initially bare amorphous HfO2, after replacing 2.5 O per nm² by S, reaction O(surface) + 1/2 S2(g) → S(surface) + 1/2 O2(g), 1.20 nm² cell by r2SCAN+rVV10 (remark: not checked against measurements; a rebuilt layer, which a real surface needn't reach; one patch of a glass that a learned potential made) -> average reaction energy from zero to this coverage 1.51 eV
Cu(110) slab, initially bare, with O surface coverage of 11.2 atoms per square nanometre, reaction O(g) → O(surface), A = 0.72 nm² per surface cell by RPBE//r2SCAN+rVV10 (remark: r2SCAN+rVV10 missed its lab check; a rebuilt layer, which a real surface needn't reach; r2SCAN+rVV10's magnetism here may be an artefact) -> average reaction energy from zero to this coverage -4.09 eV
F-exchanged Si(111):H (one H per top Si atom) with 0.9 H per nm² converted to F, reaction H(surface) + 1/2 F2(g) → F(surface) + 1/2 H2(g), A = 1.15 nm² per surface cell by rev-vdW-DF2//r2SCAN+rVV10 (remark: r2SCAN+rVV10 missed its lab check on metals) -> average reaction energy from zero to this coverage -3.69 eV
Al(111) slab, initially bare, with H surface coverage of 1.2 atoms per square nanometre, reaction H(g) → H(surface), A = 0.83 nm² per surface cell by r2SCAN+rVV10 (remark: this method missed its lab check) -> average reaction energy from zero to this coverage -2.15 eV